First-principles data

Compound & Case & Method & Remark & Thermochemical threshold energy at 0 K [eV] \\
\hline
formation of the Sn(OH)$_{2}$⁺/O⁻ ion pair in electron collisions with free SnO(OH)$_{2}$ molecules & - & CCSD(T)//ωB97X-D3(BJ) & not checked against measurements & 10.66 \\
gas-phase dissociative electron attachment e⁻ + YCl2(OMe) → YCl(OMe) + Cl⁻ & - & CCSD(T)//ωB97X-D3(BJ) & not checked against measurements & 1.77 \\
CCl + Br⁺ + 2e⁻ channel in the electron ionization of gas-phase CClBr & - & r²SCAN-D4//ωB97X-D3(BJ) & - & 14.52 \\
the gas-phase dissociative ionization e⁻ + Co(CO)(NO)(PH3) → Co(NO)(PH3)⁺ + CO + 2 e⁻ & - & B2GP-PLYP-D3(BJ)//ωB97X-D3(BJ) & not checked against measurements; a ground state's spin is unsure & 8.62 \\
gas-phase dissociative ionization e⁻ + AlMe2(NSi2H6) → AlMe2 + NSi2H6⁺ (rearranged) + 2 e⁻ & - & PBE0-D3(BJ)//ωB97X-D3(BJ) & not checked against measurements & 10.61 \\
gas-phase dissociative electron attachment e⁻ + AsH2(tBu) → AsH2⁻ + tBu & - & r²SCAN-D4//ωB97X-D3(BJ) & not checked against measurements & 0.96 \\
formation of the SF$_{2}$⁺/O⁻ ion pair in electron collisions with free SOF$_{2}$ molecules & - & B2GP-PLYP-D3(BJ)//ωB97X-D3(BJ) & not checked against measurements & 14.02 \\
reaction ZnFCl(g) + e⁻ → ZnF(g) + Cl⁻(g) & - & B2GP-PLYP-D3(BJ)//ωB97X-D3(BJ) & not checked against measurements & 0.78 \\
gas-phase dissociative electron attachment e⁻ + Ir(acac)(CO) → Ir(acac)⁻ + CO & acac: acetylacetonato & r²SCAN-D4//ωB97X-D3(BJ) & not checked against measurements; a ground state's spin is unsure & 2.70 \\
the gas-phase dissociative ionization e⁻ + Si2H5(NiPr2) → SiH3SiHN(CH(CH3)2)2⁺ + H + 2 e⁻ & parent molecule: (diisopropylamino)disilane & r²SCAN-D4//ωB97X-D3(BJ) & not checked against measurements & 9.34 \\
H atom loss on electron ionization of gaseous Nb(O)H3 leaving a rearranged Nb(O)H2⁺ cation and 2 free electrons & - & ωB97M-V//ωB97X-D3(BJ) & not checked against measurements; a ground state's spin is unsure & 10.74 \\
electron-impact ion-pair formation of Sr⁺ and F⁻ from gas-phase SrF & - & B2GP-PLYP-D3(BJ)//ωB97X-D3(BJ) & not checked against measurements & 7.78 \\
polar dissociation of an isolated AlCl(NH2) molecule to Al(NH2)⁺ and Cl⁻ by electron impact & - & B2GP-PLYP-D3(BJ)//ωB97X-D3(BJ) & not checked against measurements & 8.15 \\
gas-phase dissociative ionization e⁻ + Ru(acac)2 → Ru(acac)⁺ + acac + 2 e⁻ & acac: acetylacetonato & ωB97M-V//ωB97X-D3(BJ) & not checked against measurements & 10.96 \\
gas-phase dissociative ionization e⁻ + AlMe(PH3) → AlMe + PH3⁺ + 2 e⁻ & - & r²SCAN-D4//ωB97X-D3(BJ) & not checked against measurements & 9.82 \\
polar dissociation of an isolated MoH(CO)3 molecule to Mo(CO)3⁺ and H⁻ by electron impact & - & r²SCAN-D4//ωB97X-D3(BJ) & not checked against measurements & 9.24 \\